| Formula | Case | Method | Remark | Result |
|---|---|---|---|---|
| non-crystalline HfO₂ with 6.7 surface OH groups per square nanometer | reaction Hf(NMe2)4 → HfC8H24N4(H)* (in which the surface's O-H bond parts, with what it took from the surface in brackets; Hf(NMe2)4 = tetrakis(dimethylamido)hafnium) at a full inhibitor layer of butyl(dimethylamino)dimethylsilane (bound by SiMe2(nBu)(NMe2) + H* → SiC6H15* + C2H7N; 2.5 per nm²), less one molecule per cell,, 1.19 nm² surface unit cell, gas-phase pressure of 10 Pa | transition-state theory on HSE06-D3(BJ)//r2SCAN+rVV10 | not checked against measurements; one patch of a glass that a learned potential made; the product can fall back, so it assumes a further step that takes 1 s; with estimated vibrations | log10(net TOF / s⁻¹) at 150 °C, without competing reactions -4.3; log10(net TOF / s⁻¹) at 250 °C, without competing reactions -7.4; log10(net TOF / s⁻¹) at 350 °C, without competing reactions -9.6 |
| clean (110) surface of tungsten | tetrakis(ethylmethylamido)hafnium adsorbed on a full inhibitor layer of aniline (bound by aniline → C6H6N* + ½ H2; 2.7 per nm²), less one molecule per cell,, in-plane cell area 1.48 nm² | transition-state theory on r2SCAN+rVV10 | not checked against measurements; with estimated vibrations | Arrhenius activation energy for molecular desorption (250 °C) 1.12 eV; log10 of the attempt frequency for molecular desorption in s⁻¹ at 250 °C 20.4; log10 of the molecular desorption rate constant in s⁻¹ at 150 °C 7.1; log10 of the molecular desorption rate constant in s⁻¹ at 250 °C 9.7; log10 of the molecular desorption rate constant in s⁻¹ at 350 °C 11.4 |
| bare TiN(100) | reaction ZnEt2 → ZnEt* + Et* (ZnEt2 = diethylzinc) at a full inhibitor layer of butanethiol (bound by BuSH → C4H9S* + ½ H2; 5.6 per nm²), less one molecule per cell,, 1.78 nm² cell, gas at 10 Pa | transition-state theory on rev-vdW-DF2//r2SCAN+rVV10 | not checked against measurements; from a constrained structure, not a true saddle; other bonds change too; the inhibitors move aside, over an unknown barrier; the product can fall back, so it assumes a further step that takes 1 s; the reference layer relaxed to a lower form; the top may be a constrained point on the way into the layer; with estimated vibrations | log10(net TOF / s⁻¹) at 150 °C, without competing reactions -14.9; log10(net TOF / s⁻¹) at 250 °C, without competing reactions -14.6; log10(net TOF / s⁻¹) at 350 °C, without competing reactions -14.4 |
| (101) surface of α-cristobalite SiO₂ at a coverage of 4.9 NH₂ nm⁻² | reaction N-H* + Hf(NEtMe)4 → N-Hf(NEtMe)3* + HNEtMe (Hf(NEtMe)4 = tetrakis(ethylmethylamido)hafnium), in-plane cell area 1.63 nm² | r2SCAN+rVV10 | the slab has a lower form; the surface is metastable, as it has a lower form | q_Bader of the reacting H atom at the transition state 0.48 e; q_Bader of the reacting Hf atom at the transition state 2.45 e |